Simulation summary

the gas-phase dissociation n-C3F7I → n-C3F7 + I, parent molecule: heptafluoro-1-iodopropane by PBE0-D3(BJ)//ωB97X-D3(BJ) (remark: not checked against measurements) => bond dissociation energy D_0 2.10 eV
reaction AsS(g) → As(g) + S(g) by CCSD(T)//ωB97X-D3(BJ) (remark: not checked against measurements) => bond dissociation energy D_0 3.82 eV
gas-phase dissociation i-C4H10 → iPr + CH3, parent molecule: isobutane by CCSD(T)//ωB97X-D3(BJ) (remark: not checked against measurements) => bond dissociation energy D_0 3.71 eV
gas-phase dissociation Ir(MeCp)(C4H6) → Ir(MeCp) + 1,3-C4H6, ligand: butadiene by ωB97M-V//ωB97X-D3(BJ) (remark: not checked against measurements) => bond dissociation energy D_0 4.72 eV
the gas-phase dissociation InF3(py) → InF2(py) + F, py: pyridine by PBE0-D3(BJ)//ωB97X-D3(BJ) (remark: not checked against measurements) => bond dissociation energy D_0 4.66 eV
gas-phase bond fission of BH(OH) yielding B(OH) + H by B2GP-PLYP-D3(BJ)//ωB97X-D3(BJ) (remark: not checked against measurements) => bond dissociation energy D_0 2.39 eV
gas-phase dissociation Mo(PhEt)(CO)2 → Mo(PhEt)(CO) + CO, PhEt: ethylbenzene by ωB97M-V//ωB97X-D3(BJ) (remark: not checked against measurements; far from the other functionals) => bond dissociation energy D_0 1.88 eV
the gas-phase dissociation MnF2 → MnF + F by PBE0-D3(BJ)//ωB97X-D3(BJ) (remark: not checked against measurements) => bond dissociation energy D_0 5.42 eV
gas-phase bond fission of TiF$_{3}$(NH$_{3}$) yielding TiF$_{2}$(NH$_{3}$) + F by CCSD(T)//ωB97X-D3(BJ) (remark: not checked against measurements) => bond dissociation energy D_0 6.28 eV
the gas-phase dissociation IF5 → IF4 + F by ωB97M-V//ωB97X-D3(BJ) (remark: not checked against measurements) => bond dissociation energy D_0 3.75 eV
gas-phase bond fission of YOCl yielding YO + Cl by CCSD(T)//ωB97X-D3(BJ) (remark: not checked against measurements) => bond dissociation energy D_0 4.63 eV
reaction S$_{2}$F$_{2}$(g) → 2 SF(g), parent molecule: disulfur difluoride by r2SCAN-D4//ωB97X-D3(BJ) (remark: not checked against measurements) => bond dissociation energy D_0 3.54 eV
gas-phase dissociation Re(NMe2) → Re + NMe2 by B2GP-PLYP-D3(BJ)//ωB97X-D3(BJ) (remark: not checked against measurements) => bond dissociation energy D_0 2.33 eV
gas-phase bond fission of InFCl yielding InF + Cl by r2SCAN-D4//ωB97X-D3(BJ) (remark: not checked against measurements) => bond dissociation energy D_0 1.93 eV
gas-phase dissociation SiMe3Br → SiMe2Br + CH3 by CCSD(T)//ωB97X-D3(BJ) (remark: not checked against measurements) => bond dissociation energy D_0 3.93 eV
gas-phase dissociation SnCl3(OPh) → SnCl2(OPh) + Cl by ωB97M-V//ωB97X-D3(BJ) (remark: not checked against measurements) => bond dissociation energy D_0 3.31 eV